First-principles data

Cd4AsSe2I (space group Aem2) by PBEsol => configurational energy (I-42m ordering taken as zero) 2.907 meV atom⁻¹
Ag2ZnSnS4 (space group C2) by MACE-MPA-0 (machine-learned potential) => configurational energy (I-42m ordering taken as zero) -15.99 meV atom⁻¹
CuNa<sub>2</sub>S<sub>4</sub>Sb (space group #25) by PET-OMat-S (machine-learned potential) => configurational energy (I-42m ordering taken as zero) 108.5 meV atom⁻¹
silver copper aluminum selenide AgCuAl<sub>2</sub>Se<sub>4</sub> (space group #38) by PET-OMAD-S (machine-learned potential) => configurational energy (I-42m ordering taken as zero) 8.551 meV atom⁻¹
magnesium indium tin arsenide MgIn<sub>2</sub>SnAs<sub>4</sub> (space group #39) by SCAN (remark: doubtful: it includes the strain energy of another functional's geometry) => configurational energy (I-42m ordering taken as zero) 10.18 meV atom⁻¹
Cu<sub>2</sub>GeSe<sub>4</sub>Zn (space group #40) by PBEsol => configurational energy (I-42m ordering taken as zero) -0.145 meV atom⁻¹
copper zinc gallium telluride Cu<sub>2</sub>ZnGaTe<sub>4</sub> (space group #39) by HSE06 (remark: doubtful: it includes the strain energy of another functional's geometry) => configurational energy (I-42m ordering taken as zero) 9.602 meV atom⁻¹
yttrium lutetium copper carbide YLu<sub>3</sub>Cu<sub>4</sub>C<sub>4</sub> (space group #25) by r2SCAN => configurational energy (I-42m ordering taken as zero) -0.617 meV atom⁻¹
copper zinc aluminum telluride CuZn<sub>2</sub>AlTe<sub>4</sub> (space group #40) by r2SCAN0 (remark: doubtful: it includes the strain energy of another functional's geometry) => configurational energy (I-42m ordering taken as zero) 15.32 meV atom⁻¹
Ag2CdSiTe4 (space group C2) by PBEsol (remark: doubtful: it relaxed to a cell whose proportions differ from the given one's by over 8%) => configurational energy (I-42m ordering taken as zero) -4.466 meV atom⁻¹
As<sub>2</sub>SbSn<sub>4</sub> (space group #1) by BEEF-vdW (remark: doubtful: it includes the strain energy of another functional's geometry) => configurational energy (I-42m ordering taken as zero) 12.20 meV atom⁻¹
NaZn2AlSe4 (space group Aem2) by r2SCAN (remark: doubtful: it includes the strain energy of another functional's geometry) => configurational energy (I-42m ordering taken as zero) 19.49 meV atom⁻¹